clean (0001) surface of ruthenium, C atom (bonded to 2 H, O and C) of intact adsorbed EtOH, adsorption density 0.99 nm⁻²
functional: r2SCAN on r2SCAN+rVV10 geometries
ground-state partial charge on C from Bader analysis: 0.41 e
Bader atomic charge q(C) in the core-hole final state, hole charge counted: -0.62 e
adsorbate's uptake of Bader electrons in response to core ionisation (overstates the charge transfer): 0.42

baddeleyite-type hafnium(IV) oxide, C_O center, charge -2, on the O site with 4 Hf at 2.14 to 2.25 Å, atom: C with 4 Hf at 2.10 to 2.15 Å and 2 O at 2.63 to 2.68 Å, part of the defect
functional: r2SCAN meta-GGA
ground-state q_Bader(C): -1.83 e

clean TiC(100), surface C atom (bonded to 6 Ti; 2.2 Å below the surface's top heavy atom; one of 13 alike)
functional: r2SCAN on r2SCAN+rVV10 geometries
ground-state partial charge on C from Bader analysis: -1.78 e
Bader atomic charge q(C) in the core-hole final state, hole charge counted: -1.75 e

clean (110) surface of molybdenum, C atom (bonded to 2 H, C and Ru; one of 2 alike) of intact adsorbed tricarbonyl(2,3-dimethylbutadiene)ruthenium, adsorption density 0.89 nm⁻²
functional: r2SCAN on r2SCAN+rVV10 geometries
remark: at best metastable, as a reacted form is lower
ground-state partial charge on C from Bader analysis: -0.12 e
Bader atomic charge q(C) in the core-hole final state, hole charge counted: -1.19 e
adsorbate's uptake of Bader electrons in response to core ionisation (overstates the charge transfer): 0.81
full span of initial-state C 1s XPS shifts within the set of like atoms (highest − lowest): 0.08 eV

clean (111) surface of iridium, C atom (in CH2; bonded to 2 H, and to 2 Ir of the surface) of the adsorbed product of the step Me* → CH2* + H* (earlier: Me is adsorbed alone), adsorption density 0.98 nm⁻²
functional: r2SCAN on r2SCAN+rVV10 geometries
remark: the product may have lower forms
ground-state partial charge on C from Bader analysis: -0.29 e
Bader atomic charge q(C) in the core-hole final state, hole charge counted: -1.03 e
adsorbate's uptake of Bader electrons in response to core ionisation (overstates the charge transfer): 1.02

α-cristobalite SiO2(101) with 4.9 single silanols per nm², C atom (bonded to 2 H, C and Al; C-C 1.54 Å, C-Al 1.98 Å) of intact adsorbed Al(iBu)3, coverage 0.61 per nm²
functional: r2SCAN on r2SCAN+rVV10 geometries
ground-state partial charge on C from Bader analysis: -0.65 e
Bader atomic charge q(C) in the core-hole final state, hole charge counted: -1.31 e
adsorbate's uptake of Bader electrons in response to core ionisation (overstates the charge transfer): 0.06

gaseous (diethylamino)trimethylsilane (SiMe3(NEt2)), C atom (bonded to 2 H, N and C; one of 2 alike), isolated molecule
functional: r2SCAN on r2SCAN+rVV10 geometries
ground-state partial charge on C from Bader analysis: 0.43 e
Bader atomic charge q(C) in the core-hole final state, hole charge counted: -0.71 e
full span of initial-state C 1s XPS shifts within the set of like atoms (highest − lowest): 0.06 eV

clean (0001) surface of cobalt, C atom (bonded to 3 H and C) of intact adsorbed EtOH, adsorption density 1.19 nm⁻²
functional: r2SCAN on r2SCAN+rVV10 geometries
remark: the hole is probably overscreened in this small cell
Bader atomic charge q(C) in the core-hole final state, hole charge counted: -1.12 e
adsorbate's uptake of Bader electrons in response to core ionisation (overstates the charge transfer): 0.33

gaseous 1,2,4-triazole, C atom (bonded to H and 2 N; C-N 1.32 to 1.36 Å), molecule in isolation
functional: r2SCAN on r2SCAN+rVV10 geometries
ground-state partial charge on C from Bader analysis: 1.04 e
Bader atomic charge q(C) in the core-hole final state, hole charge counted: -0.21 e

clean TiN(100), C atom (bonded to 3 H and Si; one of 3 alike) of intact adsorbed SiMe3(OMe), adsorption density 0.86 nm⁻²
functional: r2SCAN on r2SCAN+rVV10 geometries
ground-state partial charge on C from Bader analysis: -0.71 e
full span of initial-state C 1s XPS shifts within the set of like atoms (highest − lowest): 0.07 eV

4H-SiC (P63mc), P on C's site next to P on Si's site, 4H polytype, charge 0, on the C site with 4 Si at 1.88 to 1.90 Å and the Si site with 4 C at 1.88 to 1.89 Å
functional: r2SCAN meta-GGA
mean Bader charge on 3 C atoms at 4.1 Å from the defect centre: -2.75 e
mean Bader charge on 3 C atoms at 5.1 Å from the defect centre: -2.73 e

hydroxylated monoclinic ZrO2(-111), with 4.5 bridging OH per nm², C atom (bonded to 3 F and C; one of 2 alike) of intact adsorbed hexafluoroacetylacetone (enol), coverage 0.75 per nm²
functional: r2SCAN on r2SCAN+rVV10 geometries
remark: at best metastable, as a reacted form is lower; a bond of the surface opens
ground-state partial charge on C from Bader analysis: 1.87 e
Bader atomic charge q(C) in the core-hole final state, hole charge counted: 0.93 e
adsorbate's uptake of Bader electrons in response to core ionisation (overstates the charge transfer): 0.18
full span of initial-state C 1s XPS shifts within the set of like atoms (highest − lowest): 0.17 eV